{"compound": "2H-MoSe₂", "space_group": "P6₃/mmc, #194", "system": "Ge atom occupying a Mo lattice site", "method": "r²SCAN+rVV10", "remark": "the spin is unsure", "Ge site-projected magnetic moment inside the PAW augmentation sphere, defect charge -1 [μ_B]": 0.00}